Calculated properties

When the C3Er2Mo2 (001) surface (space group C2/m) is calculated with r2SCAN, the specific surface energy is 1.98 J/m2.
We ran r²SCAN+U+rVV10 on the (11-2) surface of LaNi2SbO6 (space group P-1) and found that its specific surface energy is 1.26 J/m2.
When the olivine-type Ca2Se4Si (121) surface is calculated with r2SCAN, the specific surface energy is 0.49 J/m2.
When the GaHf2Si (011) surface (space group P21/m) is calculated with r2SCAN, the specific surface energy is 2.01 J/m2.